With DFT-HSE06, we obtain for tetragonal Pd₄Co₄Si₃Ge (I4mm) (at the lattice parameters of Pd₄Pt₄Si₃Ge) a density of states within about 0.4 eV of the Fermi level of 0.355 states/eV per atom, a spin polarisation near the Fermi level of -13.46 % and a largest spin moment on one atom of 1.671 μB. With DFT-r2SCAN, we obtain for tetragonal TiVO₄ (P4̄2₁m) a density of states within about 0.4 eV of the Fermi level of 0.348 states/eV per atom, a spin polarisation near the Fermi level of 99.61 % and a largest spin moment on one atom of 1.023 μB. Calculations on cubic TiMnIrRu (F4̄3m) with DFT-HSE06 yield a density of states within about 0.4 eV of the Fermi level of 0.495 states/eV per atom, a spin polarisation near the Fermi level of 64.43 % and a largest spin moment on one atom of 4.131 μB. With v2-sregTM, we obtain for PdPt3Se8 (R-3) a density of states within about 0.4 eV of the Fermi level of 0.630 states/eV per atom. With DFT-PBEsol, we obtain for rhombohedral Ge₅Si₈C (R3m) a density of states within about 0.4 eV of the Fermi level of 0.086 states/eV per atom. With WC, we obtain for Ru4NiCu3Al8 (Amm2) (-0.5% biaxial strain in the (010) plane) a density of states within about 0.4 eV of the Fermi level of 0.353 states/eV per atom. With WC, we obtain for cubic MgIn₅O₈ (F4̄3m) a density of states within about 0.4 eV of the Fermi level of 0.079 states/eV per atom. Calculations on trigonal Cr₃NbHf₂N₆ (P3m1) (at 7.5 GPa) with DFT-HSE06 yield a density of states within about 0.4 eV of the Fermi level of 0.165 states/eV per atom, a spin polarisation near the Fermi level of -35.96 % and a largest spin moment on one atom of 2.652 μB.